At the r2SCAN+rVV10 level, flat-held layered hexagonal Al$_{0.75}$Sc$_{0.25}$N containing P substituents on 2.08% of anion sites (stress-free, one quasi-random Al36Sc12PN47 cell) shows an effective coordination of P atoms of 5.0 and an average first-shell bond length of P of 2.268 Å.